We ran HSE06 (partly with r²SCAN force constants) + T-matrix and Boltzmann transport on Ru_Si in 4H-SiC (4H phase, 1×10²⁰ cm⁻³ defects on Si h sites, charge state +1, 1 unpaired spin each, without free-carrier scattering, orientationally averaged) (remark: the same calculation in r2SCAN missed its lab check on dopants that give free carriers; the defect's scattering is probably a little low; leaves out scattering by the defect's spin or reorientation; rough, as its electronic state depends on the k-points; the force constants are rough) and found that its lattice thermal conductivity at 300 K (free paths limited by boundaries to 20 nm) is 25.5 W/(m K), its lattice thermal conductivity at 300 K (free paths limited by boundaries to 100 nm) is 53.3 W/(m K) and its lattice thermal conductivity at 300 K (free paths limited by boundaries to 1000 nm) is 86.6 W/(m K).
When Ir migration by the vacancy mechanism in ScAl (Pm-3m) (on Al's site, paired with a vacancy of Al, rich limits set by the pure elements or spontaneous vacancies, ignoring other compounds) is calculated with PBEsol on r²SCAN geometries (remark: the same calculation in r2SCAN missed its lab check; the whole cell distorts, so it may depend on the cell's size; an upper bound; diffusion in real samples may be far faster), the activation energy of diffusion with equilibrium vacancies (Sc-rich) is 3.02 eV and the activation energy of diffusion with equilibrium vacancies (Al-rich) is 3.96 eV.